| crystal | symmetry | system | method | remark | result |
|---|---|---|---|---|---|
| reaction Mo(CH2CHCH2)Cp(CO)2* → Mo(CH2CHCH)Cp(CO)2* + H* on Mo(110) precovered with 1.7 CH2CHCH2 per nm² | - | 1.75 nm² surface supercell | harmonic transition-state theory on rev-vdW-DF2 | this method missed its lab check on clean surfaces' barriers; an adsorbed state may be short-lived; may be too fast, as any rise to the separated fragments isn't counted | log10 of the forward rate constant in s⁻¹ (200 °C) 9.8; log10 of the forward rate constant in s⁻¹ (300 °C) 10.4; log10 of the forward rate constant in s⁻¹ (400 °C) 10.9 |
| solid Zn2(C5Me5)2 | - | P-1 phase, molecular solid, 2 formula units in each primitive cell | r2SCAN-D4//rev-vdW-DF2 | the same calculation in rev-vdW-DF2 missed its lab check on differences between like compounds; melting and decomposition are ignored; this method overstates metal-organics' vapor pressures, on average over tenfold; a very soft mode may overstate the entropy and pressure | log10 of the vapor pressure in Pa (25 °C) -2.2; log10 of the vapor pressure in Pa (100 °C) 1.9; log10 of the vapor pressure in Pa (150 °C) 3.8; log10 of the vapor pressure in Pa (200 °C) 5.3; sublimation temperature at a vapor pressure of 1 Torr 378 K |
| tetragonal (P42/nmc) HfO2 with Be on 3.12% of the cation sites and compensating vacancies on 1.56% of the O sites | - | clamped to the polar phase's (111) plane at 0% biaxial strain, in its own lowest orientation, one quasi-random Hf31BeO63 cell | r2SCAN+rVV10 | the tetragonal cell is distorted, and is tetragonal only on average | volume per cation site 33.13 Å³; mean in-plane stress (positive if tensile) 1.2 GPa |
| Si(111) surface with each topmost Si atom capped by a single CH₃ | - | etch step (*Si)3Si(CH3) + H2O(g) → (*Si)2Si(CH3)(OH) + *SiH (H2O breaking the Si-Si back bond), 1.15 nm² supercell | r2SCAN+rVV10 | not checked against measurements | adsorption energy before reaction (negative if bound) -0.13 eV; reaction energy (from the separated reactants to the product) 0.72 eV |
| methyl-functionalized amorphous SiO₂ (model of SiOCH) with 2.8 Si-CH₃/nm² and 1.4 OH/nm² | - | (2,4-dimethylpentadienyl)(ethylcyclopentadienyl)ruthenium adsorbed on a full inhibitor layer of acetic acid (bound by AcOH + OH* → C2H3O2* + H2O; 0.7 per nm²), surface cell area 1.45 nm², p = 10 Pa | transition-state theory on HSE06-D3(BJ)//r2SCAN+rVV10 | not checked against measurements; one patch of a glass that a learned potential made; the slab may have a lower form; with estimated vibrations | log10 of the equilibrium fractional coverage by the intact molecule, ignoring reactions (250 °C) -8.3 |
| TiN(111) with a complete O monolayer at the would-be N positions and 1/3 ML of H bound to O | - | Al atom (bonded to 3 C, and to O of the surface) of intact adsorbed AlMe3, surface concentration Γ = 1.08 nm⁻² | PBEsol ΔSCF on r2SCAN+rVV10 geometries | its lab check passed, but had no case like this; an idealized termination; its calibration, in a metal, may not carry over | core-level Al 2p3/2 binding energy (from the Fermi level, calibrated to one measured line) 72.58 eV |
| bare a-InGaZnO₄ | - | surface O atom (bonded to Ga, Zn and In, and to Al of the adsorbate; 1.7 Å below the adsorbate-free surface's top heavy atom) beside intact adsorbed AlCl3, surface concentration Γ = 0.86 nm⁻² | HSE06 ΔSCF on r2SCAN+rVV10 geometries | its lab check passed, but had no case like this; one small patch, and a learned potential made the glass | core-level O 1s binding energy (from the vacuum level of the adsorbate-free surface, calibrated to one measured line) 536.86 eV; core-level O 1s binding-energy shift (relative to the substrate's own line) 0.82 eV |
| CH2CNHCH2 adsorbed on Co(0001) | - | - | optB88-vdW//rev-vdW-DF2 | the same calculation in rev-vdW-DF2 missed its lab check | formation energy (against CH4(g), NH3(g) and H2(g)) 3.29 eV |
| Si₃Ge (space group P-4m2) in which Ga replaces 2.08% of the Si atoms (7.5×10²⁰ cm⁻³) | - | ordered alloy, periodic array of neutral dopants, site beside 2 Si and 2 Ge, at the undoped r2SCAN lattice, site symmetry mm2, no spin-orbit coupling | HSE06 on r2SCAN geometries | not checked against measurements; another form is close in energy, and other methods may prefer it | dopant scattering potential for holes (rms matrix element times cell volume, between states 0.57 Å⁻¹ apart and 0.32 eV from the band edge) 87 eV Å³ |
| Ti(0001) with 3.4×10¹⁴ Br/cm² on its terrace | - | etch step *TiBr + *Br → TiBr2(g) (the Ti is an adatom, and takes Br from the terrace), surface unit cell of 1.19 nm² | rev-vdW-DF2//r2SCAN+rVV10 | not checked against measurements; a higher saddle may lie on the way; its electronic state is in doubt; r2SCAN+rVV10's magnetism here may be an artefact | activation barrier 0.07 eV; reverse barrier (from the adsorbed products) 0.04 eV |
| bixbyite indium oxide | Ia-3 | Ag at an interstitial site, chemical potentials referenced to the elemental phases | r2SCAN with HSE06 band edges | a lower state may be missing; not checked against measurements | formation energy with Fermi level in mid gap 2.20 eV; most stable charge with Fermi level in mid gap 1 e |
| tetragonal (P42/nmc) Hf0.5Zr0.5O2 with Y on 12.5% of the cation sites and Ta on 12.5% of the cation sites | - | stress-free, one quasi-random Hf12Zr12Y4Ta4O64 cell | HSE06 hybrid DFT | not checked against measurements | theoretical band gap (counting any defect levels) 5.5 eV |